- tetragonal Ir2CuO6 (100) surface (space group P42/mnm), thickness t = 4.5 Å: HISS density of states N(E) averaged over approximately EF ± 0.2 eV 0.315 states/eV per atom
- tetragonal CaRuNiSi2 (100) surface (space group I-4m2), thickness t = 7.9 Å: DFT-PBEsol density of states N(E) averaged over approximately EF ± 0.2 eV 0.501 states/eV per atom
- TiRu2Si, (110) film, about 15 Å thick, with Ge for the outermost Si: DFT-PBEsol density of states N(E) averaged over approximately EF ± 0.2 eV 0.322 states/eV per atom
- monoclinic CoRhAs2 (010) surface (space group P21/m), thickness t = 3.5 Å: WC (remark: doubtful) density of states N(E) averaged over approximately EF ± 0.2 eV 0.636 states/eV per atom
- tetragonal ScHfAu4 (110) surface (space group P4/mmm), thickness t = 7.5 Å: DFT-PBEsol density of states N(E) averaged over approximately EF ± 0.2 eV 0.586 states/eV per atom
- tetragonal Mn3Co5Ni2 (space group P4/mmm): DFT-PBEsol (remark: not the ground state) density of states N(E) averaged over approximately EF ± 0.2 eV 1.375 states/eV per atom, spin polarization near the Fermi level -5.15 %, largest atomic spin magnetic moment 1.647 Bohr magnetons
- tetragonal BaAg3In (100) surface (space group I4mm), thickness t = 7.5 Å: DFT-r2SCAN density of states N(E) averaged over approximately EF ± 0.2 eV 0.577 states/eV per atom
- orthorhombic IrB (space group Cmcm): DFT (LDA) density of states N(E) averaged over approximately EF ± 0.2 eV 0.126 states/eV per atom
- Sc4GeS3, film, in (100) orientation,, roughly 8 angstroms thick: SG4 (remark: doubtful) density of states N(E) averaged over approximately EF ± 0.2 eV 0.328 states/eV per atom
- rhombohedral Ir2Pd3 (space group R-3m): DFT-r2SCAN density of states N(E) averaged over approximately EF ± 0.2 eV 1.220 states/eV per atom
- PdAu2In (space group I-4m2), (100) surface, 6.2 Å film: DFT-PBEsol (remark: doubtful) density of states N(E) averaged over approximately EF ± 0.2 eV 0.437 states/eV per atom
- NbBSe (space group R-3m), sheet, 1 layer: r²SCAN+D3(BJ) density of states N(E) averaged over approximately EF ± 0.2 eV 0.215 states/eV per atom